Simulation summary

amorphous InGaZnO_x (In/Ga/Zn molar ratio 2/2/1), O atom (of a hydroxyl; neighbours Zn at 2.10 Å (which has 5 O), In at 2.23 Å (5 O), Ga at 2.30 Å (4 O); H at 0.970 Å; 0.97 Å from the defect) at interstitial H (charge -1; as a hydroxyl; nearest metals Zn at 2.5 Å, Ga at 2.5 Å, In at 2.7 Å, Ga at 2.8 Å and Ga at 2.8 Å)
functional: r²SCAN ΔSCF
remark: a learned potential made the glass; metals trap two of the electrons, and in HSE06 such forms are almost never as stable as charge +1; without the cell's charged background, about 0.2 eV higher per unit of positive charge
O 1s core-level binding energy shift relative to the O average in the defect-free film: 1.11 eV

cuprite Cu2O, interstitial hydrogen paired with interstitial hydrogen (H_i–H_i), charge 0, atom: O with 1 H at 0.98 Å and 2 Cu at 1.81 to 1.90 Å, 1.0 Å from the defect
functional: HSE06 ΔSCF on r²SCAN geometries
remark: such values missed their lab check
O 1s core-electron binding energy shift (ΔCEBE) relative to the pristine lattice: 0.45 eV

HfO2 on Si(001) with an interfacial SiO2 layer, O atom (bonded to 2 Si at 1.62 to 1.64 Å with an angle of 177°; 2.6 Å from the defect's centre; 0.2 Å into the Si from the Si/SiO2 interface at the channel's lower face) at an O vacancy (charge 0; 0.9 Å into the amorphous SiO2 from the Si/SiO2 interface at the channel's lower face) in a stack
functional: PBEsol ΔSCF on HSE06 geometries
remark: atoms' shifts narrowly missed their lab check; one small model of the interface
ΔBE (O 1s, same atom, with defect minus without): -0.15 eV
O 1s binding-energy shift excluding final-state screening, vs. the same atom with no defect: -0.04 eV
final-state contribution to the O 1s core-level shift relative to the same atom without the defect: -0.11 eV

low quartz (SiO2), silicon interstitial (Si_i), charge +4, atom: O with 3 Si at 1.73 to 1.80 Å, 1.8 Å from the defect
functional: HSE06 ΔSCF on r²SCAN geometries
remark: such values missed their lab check; an unsure alignment
O 1s core-electron binding energy shift (ΔCEBE) relative to the pristine lattice: 5.45 eV

alpha-Al2O3, carbon dopant on an aluminum site paired with an oxygen interstitial (C_Al–O_i), charge +1, atom: O with 1 C at 1.41 Å and 1 O at 1.47 Å, part of the defect
functional: HSE06 ΔSCF on r²SCAN geometries
remark: such values missed their lab check
O 1s core-electron binding energy shift (ΔCEBE) relative to the pristine lattice: 3.12 eV

a-InGaZnO4 (cooling rate 3 K/ps), O atom (neighbours Zn at 1.87 Å (which has 4 O), Ga at 1.93 Å (5 O), In at 2.09 Å (5 O)), defect-free, quenched sample 5
functional: HSE06 ΔSCF on r²SCAN geometries
remark: not checked against measurements; a learned potential made the glass
O 1s core-level binding energy shift relative to the O average in the defect-free film: -0.37 eV

a-In-Ga-O (cation ratio In:Ga = 1:1), O atom (neighbours Ga at 1.88 Å (which has 4 O), Ga at 1.89 Å (4 O), In at 2.08 Å (5 O); 2.37 Å from the defect) at interstitial H (charge -1; as H on metal; nearest metals Ga at 1.7 Å, Ga at 2.2 Å, In at 2.3 Å, In at 2.9 Å and Ga at 3.1 Å)
functional: LAK ΔSCF on r²SCAN geometries
remark: not checked against measurements; a learned potential made the glass; usually not the lowest form at this charge; includes a lasting rearrangement of the glass; without the cell's charged background, about 0.2 eV higher per unit of positive charge
O 1s core-level binding energy shift relative to the O average in the defect-free film: -0.30 eV

a-In-Zn-O (cation ratio In:Zn = 2:1), O atom (of a hydroxyl; neighbours Zn at 2.06 Å (which has 4 O), In at 2.23 Å (6 O), In at 2.31 Å (6 O); H at 0.980 Å; 0.98 Å from the defect) at interstitial H (charge +1; as a hydroxyl; nearest metals In at 2.6 Å, Zn at 2.6 Å, In at 2.7 Å, In at 3.1 Å and In at 3.2 Å)
functional: HSE06 ΔSCF on r²SCAN geometries
remark: a learned potential made the glass; includes a lasting rearrangement of the glass; without the cell's charged background, about 0.2 eV higher per unit of positive charge
O 1s core-level binding energy shift relative to the O average in the defect-free film: 1.43 eV

amorphous InGaZnO_x (In/Ga/Zn molar ratio 10/1/1), O atom (neighbours Zn at 2.00 Å (which has 4 O), Zn at 2.08 Å (5 O), In at 2.11 Å (4 O), In at 2.15 Å (4 O); 2.41 Å from the defect) at an O vacancy holding one H (charge +1; as H on metal; the missing O was bonded to 4 In; nearest metals In at 2.2 Å, In at 2.2 Å, In at 2.5 Å, In at 3.1 Å and Zn at 3.4 Å)
functional: HSE06 ΔSCF on r²SCAN geometries
remark: not checked against measurements; a learned potential made the glass; without the cell's charged background, about 0.2 eV higher per unit of positive charge
O 1s core-level binding energy shift relative to the O average in the defect-free film: 0.63 eV

a-Ga-Zn-O (cation ratio Ga:Zn = 1:5), O atom (of a hydroxyl; neighbours Zn at 1.92 Å (which has 4 O), Zn at 2.03 Å (4 O), Zn at 2.14 Å (4 O); H at 0.993 Å; 0.99 Å from the defect) at interstitial H (charge -1; as a hydroxyl; nearest metals Zn at 2.4 Å, Zn at 2.4 Å, Zn at 2.6 Å, Zn at 2.6 Å and Zn at 2.7 Å)
functional: HSE06 ΔSCF on r²SCAN geometries
remark: a learned potential made the glass; metals trap two of the electrons, and in HSE06 such forms are almost never as stable as charge +1; includes a lasting rearrangement of the glass; without the cell's charged background, about 0.2 eV higher per unit of positive charge
O 1s core-level binding energy shift relative to the O average in the defect-free film: 1.31 eV

Si, substitutional nitrogen atom paired with interstitial oxygen (N_Si–O_i), charge +1, atom: O with 2 Si at 1.61 to 1.65 Å, part of the defect
functional: r²SCAN ΔSCF
remark: such values missed their lab check; one k-point can split like atoms by about 0.3 eV
ΔE_B(O 1s) relative to O_i (q = 0): 0.67 eV
initial-state contribution to the O 1s core-level shift relative to interstitial O in charge state 0: 0.72 eV
final-state screening term in ΔE_B(O 1s) relative to O_i(q = 0): -0.05 eV

amorphous InGaZnO_x (In/Ga/Zn molar ratio 5/1/6), O atom (neighbours Zn at 1.95 Å (which has 4 O), Zn at 1.99 Å (4 O), Zn at 2.11 Å (5 O), In at 2.16 Å (6 O); 3.24 Å from the defect) at an O vacancy holding one H (charge +1; as H on metal; the missing O was bonded to 2 In and 2 Zn; nearest metals Zn at 2.2 Å, In at 2.2 Å, Zn at 2.6 Å, Zn at 2.6 Å and In at 2.7 Å)
functional: r²SCAN ΔSCF
remark: not checked against measurements; a learned potential made the glass; without the cell's charged background, about 0.2 eV higher per unit of positive charge
O 1s core-level binding energy shift relative to the O average in the defect-free film: 0.11 eV